Computed values

formula; space group; system; functional; nearest-neighbor Ca-Se distance (charge state 0) [Å]; Ca displacement from the ideal lattice site, charge state 0 [Å]; nearest-neighbor Ca-Se distance (charge state -2) [Å]; Ca displacement from the ideal lattice site, charge state -2 [Å]
cristobalite-like GeSe2; I-42d; Ca on Ge's site; HSE06; 2.74; 1.95; 2.77; 0.03